First-principles data

With AM05, we obtain for A15 V$_{3}$Pd an average DOS within approximately ±0.4 eV of the Fermi level of 1.368 states/eV per atom.
With r2SCAN, we obtain for a neutral Pd monovacancy in tetragonal MgHf$_{3}$Pd$_{4}$ (P4/mmm, no. 123) (32-atom cell) an average DOS within approximately ±0.4 eV of the Fermi level of 0.765 states/eV per atom.
Calculations on orthorhombic Pd$_{2}$PtAgO$_{6}$ (Cmmm, no. 65) with OFR2 (remark: doubtful: it includes the strain energy of another functional's geometry) yield an energy of mixing ΔE$_{mix}$ (reference states: Pt$_{3}$AgO$_{6}$ and Pd$_{3}$AgO$_{6}$, both in space group Cmmm) of 4.351 meV per atom.
With MACE-MPA-0 (machine-learned potential), we obtain for the (001) cubic NiSeS surface (P2$_{1}$3, no. 198) (8.5 Å film) a surface energy γ of 0.16 J/m².
Calculations on the (11-20) face of CoPtNiSi3 (R3m, No. 160) (7.4 Å thick) with PET-OMat-S (machine-learned potential) (remark: doubtful: the cells may differ in a second way, such as a distortion that only some of them made, so their differences needn't come from the stated change) yield a surface energy γ of 1.38 J/m².
Calculations on neutral Y on the Ba site (site 1 of 2) in trigonal Ba$_{3}$YSb$_{2}$O$_{9}$ (P-3m1, no. 164) (30-atom cell) with r2SCAN (remark: doubtful: the cell's symmetry or starting geometry may have kept it from a lower structure) yield an average DOS within approximately ±0.4 eV of the Fermi level of 0.074 states/eV per atom.
With r2SCAN, we obtain for a neutral Ir monovacancy (site 1 of 2) in orthorhombic Ti$_{3}$Nb$_{3}$Ir$_{2}$ (Pmm2, no. 25) (32-atom cell) an average DOS within approximately ±0.4 eV of the Fermi level of 0.881 states/eV per atom.
With PET-MAD-S 1.6 (machine-learned potential), we obtain for monoclinic MgCdAgInS$_{4}$ (Cm, no. 8) a shear sound speed (polycrystalline) of 1.897 km s⁻¹ and a Debye temperature from elastic wave velocities of 220.0 K.
Calculations on neutral Sc on the Pd site (10-fold site) in hexagonal ScPdSn (P-62c, no. 190) (36-atom cell) with HSE03 yield an average DOS within approximately ±0.4 eV of the Fermi level of 0.367 states/eV per atom.
With r²SCAN+SOC, we obtain for Ag at the Cu position (site 1 of 3) in tetragonal Zr$_{2}$NiCu$_{3}$Si$_{4}$ (P-4m2, no. 115) (1 in 12) (remark: doubtful: it includes the strain energy of another functional's geometry) a substitutional energy of 1.42 eV.
Calculations on monoclinic Pd$_{2}$Pt$_{8}$Ag (C2/m, no. 12) with EAM (force field) yield a bulk modulus of 274 GPa.
With r2SCAN, we obtain for In substituting for Ge in Cu2GeS3 (Cmc21) (1 in 6) a substitutional energy of -0.63 eV.